Calculations on GaTlLi2Te4 (I-4, no. 82) (uniaxial strain ∥ [001]: +1%) with r2SCAN meta-GGA yield an energy relative to the unstrained cell of 0.207 meV/atom and a uniaxial stress, positive in tension of 0.209 GPa.

With r2SCAN meta-GGA, we obtain for Al2La3 (Immm, no. 71) (remark: without LO-TO splitting) a highest zone-center phonon frequency of 305 cm⁻¹.

With r2SCAN meta-GGA, we obtain for InZnPt2Sr (I-4m2, no. 119) a formation energy of -0.76 eV per atom.

Calculations on Ga3In2NAs4 (R3m, no. 160) (+3% biaxial strain parallel to (0001), zero out-of-plane strain) with PET-OMat-S (machine-learned potential) yield a lowest optical phonon at the zone centre (negative if imaginary) of 35.01 cm⁻¹.

Calculations on Ni5Nb (P-62m, no. 189) with r2SCAN meta-GGA yield a formation energy of -0.14 eV per atom.

Calculations on YNb2Ge2 (I4/mmm) (on the lattice of YV2Ge2) with HSE06 hybrid DFT yield a lowest optical phonon at the zone centre (negative if imaginary) of 167.5 cm⁻¹.

With HSE06 hybrid DFT, we obtain for CaK2H3F (Immm, no. 71) ((001) plane strained biaxially by -0.5%) a volume of 19.5 Å³ per atom.

With DFT (PBEsol), we obtain for Mg3Al2Se6 (R3) a hole mass (harmonic mean over directions) of 1.391 m_e, a shear modulus (Hill average) of 14.77 GPa, a Young's modulus (Hill average) of 38.59 GPa, an elastic constant C11 of 49.48 GPa, an elastic constant C12 of 21.96 GPa and an elastic constant C13 of 22.90 GPa.

Calculations on GaYSe2 (R-3m, no. 166) with DFT (PBEsol) yield a bulk modulus of 43 GPa.

With DFT (PBEsol), we obtain for ScHfN2 (R-3m) a resistivity at 300 K of 9.9 μΩ cm.

With HSE06 hybrid DFT, we obtain for Mo3Nb2 (C2/m, no. 12) (remark: without LO-TO splitting) a highest zone-center phonon frequency of 254 cm⁻¹.

With r2SCAN meta-GGA, we obtain for Lu2O2Se (P-3m1, no. 164) a formation energy of -3.36 eV per atom.

With HSE06+D3(BJ), we obtain for PtSnS2TeSe (C2/m, no. 12) (+2.4% axial strain along [010] at fixed cross-section) a theoretical band gap of 0.98 eV.

Calculations on ordered Sc0.5Ga0.5N (P2/m, no. 10) (+2.4% biaxial strain parallel to (100), zero out-of-plane strain) with PET-OMAD-S (machine-learned potential) (remark: without LO-TO splitting) yield a highest zone-center phonon frequency of 659 cm⁻¹.

With r2SCAN meta-GGA, we obtain for cinnabar CdTe (P3121) (+2.4% biaxial strain in the (10-10) plane) an energy relative to the unstrained cell of 7.429 meV/atom and a mean in-plane stress, positive in tension of 1.643 GPa.

Calculations on NbLuO4 (P2_1/c, no. 14) with SevenNet-0 (machine-learned potential) yield a bulk modulus of 176 GPa.